Simulation summary

According to HSE06 hybrid DFT, Mg8Bi(100) surface (space group I4/mmm) (9.7 Å film) (remark: doubtful: it includes the strain energy of another functional's geometry) has a surface energy of 0.70 J/m².
At the MACE-MPA-0 (machine-learned potential) level, AuCuIn4(101) surface (space group P4/mmm) (3.7 Å film) shows a surface energy of 0.52 J/m².
At the DFT (PBEsol) level, the (001) surface of KAuCl4 (space group P21/c) (12.0 Å film) shows a surface energy of 0.11 J/m².
According to HSE06 hybrid DFT, Pt5Ag4(110) surface (space group I4/mmm) (12.0 Å film) (remark: doubtful: it includes the strain energy of another functional's geometry) has a surface energy of 1.29 J/m².